Calculated properties

formula  symmetry  method  remark  result
spinel Ni<sub>2</sub>GeO<sub>4</sub>  -  r2SCAN  without scattering by spins  a-axis lattice thermal conductivity at room temperature (r2SCAN, phonon BTE) 35.89 W/(m K); κ<sub>L</sub> along b at room temperature (r2SCAN, phonon BTE) 35.89 W/(m K); lattice thermal conductivity κ<sub>L</sub> in the c direction at room temperature from the phonon BTE with the r2SCAN functional 35.89 W/(m K); average LTC at room temperature excluding isotope scattering, from r2SCAN Boltzmann transport calculations 37.08 W/(m K); r2SCAN-BTE phonon thermal conductivity at room temperature, maximised over all directions 35.89 W/(m K)
Fe<sub>5</sub>Al<sub>4</sub>  No. 139  r2SCAN+DMFT at 600 K with a fixed double counting  -  DMFT power factor in the paramagnetic state at 600 K 0.0 μW/(cm K²)
double perovskite Ba<sub>2</sub>LuSbO<sub>6</sub>  -  r2SCAN0  -  static k value 18.5
Ba<sub>2</sub>ScAs<sub>2</sub>  No. 72  PBEsol  -  shear modulus of elasticity 16 GPa; modulus of elasticity 43 GPa
LiTl(CN)<sub>4</sub>  No. 215  HSE06  -  calculated E<sub>g</sub>^dir 7.92 eV; ρ 2.21 g/cm3; energy relative to competing phases 541 meV atom⁻¹
Sr<sub>2</sub>Ag<sub>3</sub>  No. 63  r2SCAN  -  300 K resistivity of 8-nm-wide square nanowires from r2SCAN, corrected for spin-orbit interaction where applicable 27.6 μΩ cm; τ<sub>Drude</sub> (300 K, r2SCAN, SOC-corrected where applicable) 16.8 fs; r2SCAN Ziman electron-phonon resistivity at 77 K, SOC-corrected where applicable 3.70 μΩ cm; plasma frequency (r2SCAN, with any SOC correction) 4.21 eV; temperature coefficient of the phonon-limited resistivity at room temperature (r2SCAN, with any spin-orbit correction) 0.340 % per K; r2SCAN electrical resistivity anisotropy ratio (max/min, including any SOC correction) 1.84
InGaS<sub>3</sub>  No. 36  HSE06+D3  -  V/N 21.5 A^3/atom
WSi  No. 198  r2SCAN  -  median-to-maximum ratio of the plasma frequencies along the three principal axes 1; flat-surface absorptance averaged over the solar spectrum 47 %; light transmittance τ<sub>v</sub> of a layer of thickness 10 nm under daylight illumination 40 %; plasmonic figure of merit −ε′/ε″ at 250 nm 0.00; reflectance (250 nm) 39 %; absolute reflectance anisotropy between polarizations at 250 nm 0 points
Sc<sub>3</sub>SbTe<sub>2</sub>  No. 166  r2SCAN+rVV10, from the Fermi surface  -  average plasma frequency 3.21 eV
Bi<sub>2</sub>Sn<sub>3</sub>Te<sub>6</sub>  No. 166  HSEsol  -  calculated E<sub>g</sub>^dir 0.47 eV; ρ 7.19 g/cm3; energy relative to competing phases 0 meV atom⁻¹
(211)-oriented L21 InCu<sub>2</sub>Tb surface  -  r2SCAN+rVV10  -  surface energy σ 1.61 J m-2
β-NaFeO2-type MgSiN<sub>2</sub>  -  r2SCAN, static, by perturbation theory  -  max. static d<sub>eff</sub> (all polarizations parallel) 1.54 pm/V; static powder d<sub>eff</sub> 0.996 pm/V